## B₂AsSb (R3m), +3% axial strain along [11̄00] at fixed cross-section
DFT (PBEsol) results
strain energy per atom: 10.85 meV/atom
uniaxial stress σ (positive in tension): 7.187 GPa

## InAlWO₆ (P3̄1c), +3% (0001) biaxial strain, out-of-plane dimension fixed
r2SCAN+D3(BJ)-ATM results
strain energy per atom: 29.60 meV/atom
mean biaxial stress (tension positive): 13.56 GPa